crystal & case & functional & remark & result \\
\hline
non-crystalline RuO$_2$ skin on Ru(0001) carrying 3.8 OH groups per nm² (native oxide of ruthenium, modelled) & reaction HfCp2Cl2 → Hf(C5H5)2Cl* + Cl* (HfCp2Cl2 = dichlorobis(cyclopentadienyl)hafnium), A = 1.57 nm² per cell & optB88-vdW//r2SCAN+rVV10 & not checked against measurements; its electronic state is in doubt; one patch of a glass that a learned potential made & reaction energy (from the separated reactants to the adsorbed products) -1.57 eV \\
Co native oxide surface model: wurtzite CoO(0001), 5.7 OH/nm², all bridging & reaction [C4H9O3P]H* + MoO2Cl2 → [C4H9O3P]MoOCl2(OH)* at a full inhibitor layer of butylphosphonic acid (bound by BuPO3H2 → PC4H10O3* + H*; 2.8 per nm²), lateral cell area 1.40 nm², under 10 Pa of gas & transition-state theory on HSE06-D3(BJ)//r2SCAN+rVV10 & not checked against measurements; with estimated vibrations & log10 of the rate constant of the reaction from the adsorbed state in s⁻¹ (400 °C) 10.1 \\
Cu (111), bare & reaction Ir(MeCp)(chd) → Ir(chd)* + MeCp* (Ir(MeCp)(chd) = (1,3-cyclohexadiene)(methylcyclopentadienyl)iridium) at a full inhibitor layer of aniline (bound by aniline → C6H6N* + ½ H2; 5.4 per nm²), A = 1.48 nm² per cell & rev-vdW-DF2//r2SCAN+rVV10 & not checked against measurements; a surface atom is drawn up, over an unknown barrier; from a constrained structure, not a true saddle & transition-state energy (relative to the separated reactants) 3.09 eV; activation barrier (from the adsorbed state) 3.54 eV; shift of the transition-state energy by the inhibitor (inhibited less uninhibited surface, each at its best site) 2.83 eV \\
Ru (0001), bare & H2 adsorbed on a full inhibitor layer of butanoic acid (bound by nPrCOOH → C4H7O2* + ½ H2; 6.3 per nm²), A = 1.57 nm² per cell & r2SCAN+rVV10 & - & shortest distance from the molecule's H to the surface's Ru 1.77 Å; elongation of the molecule's most stretched H-H bond on adsorption 14 %; net Bader charge of the adsorbed molecule 0.03 e \\
OH-terminated amorphous SiO$_2$ (4.1 OH nm⁻²) & tricarbonyl(trimethylenemethane)ruthenium adsorbed on a full inhibitor layer of (dimethylamino)dimethyl(3,3,3-trifluoropropyl)silane (bound by SiMe2(C2H4CF3)(NMe2) + H* → SiC5H10F3* + C2H7N; 2.1 per nm²), A = 1.45 nm² per cell & optB88-vdW//r2SCAN+rVV10 & not checked against measurements; one patch of a glass that a learned potential made; the slab has a lower form & molecular adsorption energy (negative if bound) -0.84 eV \\
(110)-oriented silicon terminated with one hydrogen per topmost surface atom & reaction Si-H* + Si3H8 → Si-SiH3* + SiH3(SiH3), A = 1.25 nm² per cell & ωB97M-V//r2SCAN+rVV10 with a CCSD(T) cluster correction & r2SCAN+rVV10 missed its lab check on barriers & transition-state energy (relative to the separated reactants) 2.40 eV \\
W (110), bare & tris(tert-butoxy)(hydroxy)silane adsorbed on a full inhibitor layer of (dimethylamino)trimethylsilane (bound by SiMe3(NMe2) → SiC5H14N* + ½ H2; 2.0 per nm²), less one molecule per cell,, A = 1.48 nm² per cell & r2SCAN+rVV10 & - & shortest distance from the molecule's H to the surface's W 2.76 Å; height of the precursor's Si above the undisturbed layer's top heavy atom -0.3 Å; net Bader charge of the adsorbed molecule -0.17 e \\
OH-terminated amorphous HfO$_2$ (6.7 OH nm⁻²) & reaction O-[C4H12NSi]* + MoCl5 → O-MoCl4* + [C4H12NSi]Cl at a full inhibitor layer of bis(dimethylamino)dimethylsilane (bound by SiMe2(NMe2)2 + H* → SiC4H12N* + C2H7N; 1.7 per nm²), less one molecule per cell,, A = 1.19 nm² per cell & rev-vdW-DF2//r2SCAN+rVV10 & not checked against measurements; one patch of a glass that a learned potential made & transition-state energy (relative to the separated reactants) 0.01 eV; reaction energy (from the separated reactants to the adsorbed products) -0.67 eV; reaction energy (from the separated reactants to the separated products) -0.69 eV \\
Mo(110) surface covered by half a monolayer of oxygen on triply coordinated sites in a (2×1) pattern & MoF6 adsorbed, A = 1.12 nm² per cell & r2SCAN+rVV10 & includes a rearrangement of the surface & shortest distance from the molecule's F to the surface's Mo 2.12 Å; elongation of the molecule's most stretched Mo-F bond on adsorption 18 %; net Bader charge of the adsorbed molecule -1.28 e \\
bare TiN(100) & reaction Ru(EtCp)(NC4H4) → C11H12NRu* + H* (by C-H scission, on the surface's metal atoms; Ru(EtCp)(NC4H4) = (ethylcyclopentadienyl)(pyrrolyl)ruthenium) at a full inhibitor layer of butanethiol (bound by BuSH → C4H9S* + ½ H2; 5.6 per nm²), 1.78 nm² cell & r2SCAN+rVV10 & not checked against measurements; a structure isn't fully relaxed; from a constrained structure, not a true saddle; the inhibitors move aside, over an unknown barrier; the reference layer relaxed to a lower form & transition-state energy (relative to the separated reactants) 5.88 eV; shift of the transition-state energy by the inhibitor (inhibited less uninhibited surface, each at its best site) 6.41 eV \\
Rh (111), bare & MoCl5 adsorbed on a full inhibitor layer of (dimethylamino)trimethylsilane (bound by SiMe3(NMe2) → SiC5H14N* + ½ H2; 2.0 per nm²), A = 0.99 nm² per cell & r2SCAN+rVV10 & not checked against measurements; r2SCAN+rVV10's magnetism here may be an artefact; the inhibitors move aside, over an unknown barrier & molecular adsorption energy (negative if bound) -4.02 eV \\
OH-terminated amorphous TiO$_2$ (4.1 OH nm⁻²) & reaction Ru(acac)2(CO)2 → RuC12H14O6* (in which its C bonds to the surface's O; Ru(acac)2(CO)2 = bis(acetylacetonato)dicarbonylruthenium), A = 1.46 nm² per cell & HSE06-D3(BJ)//r2SCAN+rVV10 & r2SCAN+rVV10 missed its lab check on barriers; one patch of a glass that a learned potential made & transition-state energy (relative to the separated reactants) -0.26 eV \\
(0001) facet of hexagonal La$_2$O$_3$ bearing 10.0 hydroxyl (OH) groups per square nanometer & reaction O-H* + Ru(tmm)(CO)3 → O-Ru(CO)3(tmm·H)* (Ru(tmm)(CO)3 = tricarbonyl(trimethylenemethane)ruthenium), lateral cell area 1.20 nm², under 10 Pa of gas & transition-state theory on rev-vdW-DF2//r2SCAN+rVV10 & this method missed its lab check on sticking probabilities; includes a rearrangement of the surface; the saddle may be that of another motion; the slab has a lower form; the surface has many forms, and lower ones may exist; with estimated vibrations & log10 of the rate constant of the reaction from the adsorbed state in s⁻¹ (250 °C) 3.0 \\
bare Co(0001) & dicarbonyl(cyclopentadienyl)cobalt adsorbed on a full inhibitor layer of acetylacetone (enol) (bound by Hacac → C5H7O2* + ½ H2; 2.7 per nm²), 1.47 nm² cell & transition-state theory on r2SCAN+rVV10 & not checked against measurements; with estimated vibrations & Arrhenius activation energy of molecular desorption (250 °C) 0.45 eV; log10 of the prefactor of molecular desorption in s⁻¹ (250 °C) 17.2; log10 of the rate constant of molecular desorption in s⁻¹ (150 °C) 11.7; log10 of the rate constant of molecular desorption in s⁻¹ (250 °C) 12.8 \\
Si$_{0.5}$Ge$_{0.5}$(100) terminated with OH on the Si atom and H on the Ge atom of every dimer, on alternate sides of the row & reaction MoF6 → MoF6* (in which the surface's Si-Ge bond parts), lateral cell area 1.22 nm², under 10 Pa of gas & transition-state theory on optB88-vdW//r2SCAN+rVV10 & r2SCAN+rVV10 missed its lab check on sticking probabilities; a spin crossing wasn't calculated; its electronic state is in doubt; one random arrangement of the alloy; the path was followed in a higher electronic state; with estimated vibrations & log10 of the reaction probability per collision (250 °C) -0.7 \\
bare β-Mo2N(001) & reaction MoCl5 → MoCl4* + Cl*, A = 1.44 nm² per cell & optB88-vdW//r2SCAN+rVV10 & r2SCAN+rVV10 missed its lab check on barriers; its electronic state is in doubt; r2SCAN+rVV10's magnetism here may be an artefact; the slab has a lower form & activation barrier (from the adsorbed state) 0.30 eV; transition-state energy (relative to the separated reactants) -6.12 eV \\
amorphous Si$_3$N$_4$ with 4.3×10¹⁴ cm⁻² NH$_2$ and 4.3×10¹⁴ cm⁻² NH & tetrakis(dimethylamido)hafnium adsorbed on a full inhibitor layer of phenol (bound by phenol → C6H5O* + H*; 1.7 per nm²), A = 1.16 nm² per cell & transition-state theory on r2SCAN+rVV10 & not checked against measurements; one patch of a glass that a learned potential made; the slab has a lower form; with estimated vibrations & Arrhenius activation energy of molecular desorption (250 °C) 1.02 eV; log10 of the prefactor of molecular desorption in s⁻¹ (250 °C) 19.1; log10 of the rate constant of molecular desorption in s⁻¹ (150 °C) 7.0; log10 of the rate constant of molecular desorption in s⁻¹ (250 °C) 9.3; log10 of the rate constant of molecular desorption in s⁻¹ (350 °C) 10.9 \\
bare Ru(0001) versus amorphous Si$_3$N$_4$ with 4.3 NH$_2$ and 4.3 NH per nm² & initial uptake of bis(hexafluoroacetylacetonato)copper with no inhibitor, precursor gas at 10 Pa & transition-state theory on r2SCAN+rVV10 (no better than guessing on published processes) & this method missed its lab check on sticking probabilities; first steps on ideal surfaces, not a film's selectivity; one patch of a glass that a learned potential made; the slab has a lower form; this approach missed its lab check on selectivity; uptake on Ru(0001) may be too high; uptake on Si3N4 may be too low & log10 of the uptake rate on Ru(0001) over that on Si3N4 (150 °C) 0.0; log10 of the uptake rate on Ru(0001) over that on Si3N4 (350 °C) 4.9 \\
clean β-Mo$_2$N-type tetragonal W$_2$N(001) & reaction Hf(NMe2)4 → Hf(NMe2)3* + NMe2* (Hf(NMe2)4 = tetrakis(dimethylamido)hafnium), A = 1.46 nm² per cell & RPBE//r2SCAN+rVV10 & r2SCAN+rVV10 missed its lab check on barriers; its electronic state is in doubt; the saddle may be that of another motion; the slab has a lower form & activation barrier (from the adsorbed state) 0.52 eV; transition-state energy (relative to the separated reactants) -0.06 eV \\
a-MoO$_3$ surface (4.1 OH nm⁻²) representing the native oxide of molybdenum & reaction Mo(MeCp)(CO)2(NO) → Mo(CO)2(NO)* + MeCp* (Mo(MeCp)(CO)2(NO) = dicarbonyl(methylcyclopentadienyl)(nitrosyl)molybdenum), A = 1.46 nm² per cell & r2SCAN+rVV10 & a structure isn't fully relaxed; one patch of a glass that a learned potential made; the saddle may be that of another motion & Mo-O distance at the transition state (a bond that the reaction forms) 2.15 Å; C-Mo distance at the transition state (a bond that the reaction forms) 2.96 Å; Mo-C distance at the transition state (a bond that the reaction breaks, shortest of 5) 2.66 Å; Mo-C distance at the transition state (a bond that the reaction breaks, longest of 5) 4.01 Å; lower bound on the transition state's imaginary frequency 26 cm-1 \\
amorphous WO$_3$ with 4.1 OH/nm² (model of the native oxide on W) & H2 adsorbed on a full inhibitor layer of acetic acid (bound by AcOH + OH* → C2H3O2* + H2O; 3.4 per nm²), lateral cell area 1.46 nm², under 10 Pa of gas & transition-state theory on optB88-vdW//r2SCAN+rVV10 & r2SCAN+rVV10 missed its lab check on layers' densities and losses; one patch of a glass that a learned potential made; the reference surface relaxed to a lower form & log10 of the equilibrium fractional coverage by the intact molecule, ignoring reactions (250 °C) -6.9 \\